Simulation summary

With DFT-r2SCAN, we obtain for chalcopyrite CuBS₂ a rigidity modulus of 69 GPa and a modulus of elasticity of 175 GPa. Calculations on Mg₃Zr₉C₂N₁₀ (P3̄m1) with DFT-PBEsol yield a rigidity modulus of 177 GPa and a modulus of elasticity of 427 GPa. With DFT-r2SCAN, we obtain for Ti3W4Si4N13 (P-3m1) a rigidity modulus of 72 GPa and a modulus of elasticity of 180 GPa. With DFT-r2SCAN, we obtain for Zr₄O₅N₂ (C2/c) a rigidity modulus of 68.3 GPa and a modulus of elasticity of 174 GPa.